{"compound": "am-InGaZnO₄", "system": "In atom (with a share of the trapped electrons; neighbours O at 2.15, 2.20, 2.35 and 2.37 Å; nearest metal Zn at 2.88 Å; 1.84 Å from the defect) at an O vacancy (charge 0; the missing O was bonded to 2 In and 1 Zn; nearest metals Zn at 1.7 Å, In at 1.8 Å, In at 2.2 Å, Zn at 2.7 Å and Zn at 3.1 Å)", "method": "HSE06 ΔSCF on r2SCAN geometries", "remark": "not checked against measurements; a learned potential made the glass", "core-level In 3d binding-energy shift (relative to its element's mean in the defect-free film) [eV]": -0.29}
{"compound": "polar orthorhombic (Pca21) ZrO₂ with Mg on 6.25% of the cation sites and compensating vacancies on 3.12% of the O sites", "system": "cell and ions relaxed to zero stress, single Zr₃₀Mg₂O₆₂ SQS cell, single-domain state, 1 along the long axis, 3 along P measured from the fluorite phase", "method": "DFT-r2SCAN", "remark": "not checked against measurements", "piezoelectric constant e33 [C/m²]": -0.66, "piezoelectric constant e31 [C/m²]": -0.60, "piezoelectric constant e32 [C/m²]": -1.42, "piezoelectric constant e15 [C/m²]": -0.03, "piezoelectric constant e24 [C/m²]": 0.84}
{"compound": "Cl-covered monoclinic HfO₂(1̄11), 9.2 Cl atoms/nm²", "system": "ligand transfer Cl* + CH3COOH → CH3COO* + HCl, which hands CH3COO to a top Hf atom (originally bonded to 4 O and 3 Cl), 1.31 nm² surface cell", "method": "r2SCAN+rVV10", "remark": "includes the strain of a crowded layer", "O-Hf distance at the transition state (a bond that the reaction forms) [Å]": 2.06, "H-Cl distance at the transition state (a bond that the reaction forms) [Å]": 1.59, "H-O distance at the transition state (a bond that the reaction breaks) [Å]": 1.15, "Cl-Hf distance at the transition state (a bond that the reaction breaks, shorter of two) [Å]": 3.99, "Cl-Hf distance at the transition state (a bond that the reaction breaks, longer of two) [Å]": 4.51, "lower bound on the transition state's imaginary frequency [cm-1]": 42}
{"compound": "quartz (SiO₂)", "space_group": "P3₂21, trigonal", "system": "Nb_Si center", "method": "DD-RSH-CAM", "remark": "a charge may not be stable; this method missed its lab check", "lowest stable charge [e]": -3}
{"compound": "pristine ruthenium (0001) substrate", "system": "N atom (bonded to 2 C and Zr) of intact adsorbed Zr(NMe2)4, θ = 0.99 nm⁻²", "method": "RPBE ΔSCF on r2SCAN+rVV10 geometries", "remark": "its lab check passed, but had no case like this; the hole is probably overscreened in this small cell; a charge-transfer final state, so the main line may lie higher", "core-level N 1s binding energy (from the Fermi level, calibrated to one measured line) [eV]": 397.87}
{"compound": "fluorine incorporated in place of oxygen in an amorphous In-Zn-O network (In-to-Zn ratio of 1 to 3)", "system": "on a fourfold-coordinated O site with Zn (1.95, 2.00, 2.03 Å) and In (2.05 Å) neighbors in the pristine host", "method": "DFT-r2SCAN", "remark": "a learned potential made the glass; not checked against measurements; one site in one model", "reaction energy of filling the O vacancy (negative if favourable) (from ½F2, charge 0 when empty and +1 when filled, Fermi level at the conduction band minimum) [eV]": -4.33, "reaction energy of filling the O vacancy (negative if favourable) (from ½F2, charge +2 when empty and +1 when filled, Fermi level at the conduction band minimum) [eV]": -4.32}
{"compound": "CH3CH2CH2C adsorbed on Si-terminated ZrSi2(021) (axes c < a < b)", "method": "r2SCAN+rVV10//rev-vdW-DF2", "remark": "the same calculation in rev-vdW-DF2 missed its lab check", "formation energy (against CH4(g) and H2(g)) [eV]": 2.86}
{"compound": "second TS on the Si-N cleavage pathway for the reaction between HF₂⁻ and the silicon nitride model cluster Si(NH₂)₂F-NH₂ (solvent: water)", "system": "3 further explicit waters, etchant at 1 mol/L, associative path; at this point: Si-N breaks", "method": "ωB97M-V/SMD//B3LYP-D4", "Si-N Wiberg bond order (bond to the leaving group)": 0.05, "intrinsic atomic orbital charge on the central Si [e]": 1.95, "intrinsic atomic orbital charge on the leaving N [e]": -0.87}
{"compound": "C₂H₆ on clean CoSi₂(111) with a Si-Co-Si trilayer termination", "system": "coverage 0.91 × 10¹⁴ cm⁻², molecular state", "method": "vdW-DF2", "remark": "not checked against measurements", "adsorption energy (negative if bound) [eV]": -0.20}
{"compound": "HI* + O* → OH* + I* on an Si-terminated Mo₃Si(110) slab", "method": "optB88-vdW//rev-vdW-DF2", "remark": "not checked against measurements", "reaction energy (each species adsorbed separately) [eV]": -1.02}
{"compound": "Al(CH₃)₃* dissociation into Al(CH₃)₂* and CH₃* on F-precovered Mo(110) (10.7 F/nm²)", "system": "surface cell area 1.12 nm²", "method": "harmonic transition-state theory on optB88-vdW//rev-vdW-DF2", "remark": "the same calculation in rev-vdW-DF2 missed its lab check on clean surfaces' barriers; the layer rearranges into a higher form than its reference, and a lower one may exist; the layer has a lower arrangement that the search missed; the saddle has no imaginary mode on a rigid slab; may be too fast, as any rise to the separated fragments isn't counted", "log10 of the forward rate constant in s⁻¹ (200 °C)": 10.0, "log10 of the forward rate constant in s⁻¹ (300 °C)": 10.4, "log10 of the forward rate constant in s⁻¹ (400 °C)": 10.7}
{"compound": "β-Si3N4(0001) with 6.0 NH2 and 6.0 NH per nm²", "system": "band of the antisymmetric Si-N stretch of NH bonded to two Si (mixed with the bend of NH bonded to two Si; one mode per cell) at the reacting site after the step N-H* + Hf(NMe2)4 → N-Hf(NMe2)3* + HNMe2, 1.5 nm² cell", "method": "r2SCAN+rVV10", "remark": "the product may have lower forms", "mean length of the stretching bonds [Å]": 1.708, "Cartesian force constant between the bond's two atoms (along the bond) [eV/Å²]": 20.6, "share of the named motion in the band [%]": 40}
{"compound": "6-atom Au cluster on single-layer hexagonal BN", "system": "without surface reaction", "method": "RPA@PBEsol//r2SCAN+rVV10", "remark": "not checked against measurements; its convergence wasn't tested", "energy of the heaped or upright form less the flat-lying form [eV]": 0.15}
{"compound": "(001)-cut slab of θ-Al₂O₃ (C2/m) with 6 cationic layers and vacuum on both sides", "system": "indexed on a 11.8 × 2.9 × 5.6 Å cell, 2×1 cell, with 1 × (3 O replaced by 2 N) on each face per 34 Å² cell", "method": "PBEsol on r2SCAN+rVV10 geometries", "remark": "not checked against measurements", "surface energy (mean of both faces, relative to the crystal and free NH3 and H2O at 0 K) [J/m²]": 4.2, "energy relative to the bulk α (corundum, R-3c) phase and free NH3 and H2O at 0 K [meV per cation]": 845.1, "energy of the crystal that it was cut from relative to the bulk α (corundum, R-3c) phase [meV per cation]": 94.7, "energy change from the bare film (per 3 O replaced by 2 N, taking up NH3 and giving off H2O, negative if favorable) [eV]": 3.986, "magnitude of the difference between its faces' vacuum levels [eV]": 0.00}
{"compound": "molybdenite (MoS₂)", "space_group": "P6₃/mmc, hexagonal", "system": "Ni_Mo center", "method": "DD-RSH-CAM", "remark": "a charge may not be stable; less sure for a partly filled d or f shell; a lower state may be missing; this method missed its lab check", "transition level above valence band (0/-1) [eV]": 0.37, "transition level below conduction band (0/-1) [eV]": 1.10, "transition level above valence band (-1/-2) [eV]": 1.09, "transition level below conduction band (-1/-2) [eV]": 0.37, "transition level above valence band (-2/-4) [eV]": 1.22, "transition level below conduction band (-2/-4) [eV]": 0.24}
{"compound": "T2-phase Ta₅GeB₂", "system": "after r2SCAN structural relaxation", "method": "DFT-r2SCAN", "mean Fermi velocity [×10⁵ m/s]": 5.02}